Simulation summary

## tetragonal SrTiO3 [I4/mcm], Pt on Ti's site, charge -1, spin 1/2, about C1 symmetry
hybrid DFT (HSE06) results
remark: some of the distortion may be the host's own
net spin on all the O atoms: 0.27 electrons
net spin on all the Pt atoms: 0.61 electrons
net spin on all the Sr atoms: -0.01 electrons
net spin on all the Ti atoms: 0.13 electrons

## wurtzite zinc(II) oxide [P6_3mc, no. 186], pair made of sulfur at the oxygen position and a zinc monovacancy, -1 charge state, S = 1/2, symmetry close to Cs
PBEsol on HSE06 geometries results
remark: this charge is never the stable one
net spin on all the O atoms: 0.51 electrons
net spin on all the S atoms: 0.37 electrons
net spin on all the Zn atoms: 0.13 electrons

## rutile stannic oxide, palladium at the tin position, defect charge -1, spin quantum number 1/2, local symmetry approx. C2h
hybrid DFT (HSE06) results
net spin on all the O atoms: 0.33 electrons
net spin on all the Pd atoms: 0.65 electrons
net spin on all the Sn atoms: 0.01 electrons